Simulation summary

1. clean (1̄11) face of HfO₂ in the monoclinic phase, surface Hf atom (bonded to H and 6 O; 0.9 Å below the adsorbate-free surface's top heavy atom) beside intact adsorbed SiH(NMe2)3, coverage 0.76 per nm²: HSE06 ΔSCF on r2SCAN+rVV10 geometries (remark: its lab check passed, but had no case like this; less sure for a transition metal in a compound) core-level Hf 4f7/2 binding-energy shift (relative to the substrate's own line) -0.33 eV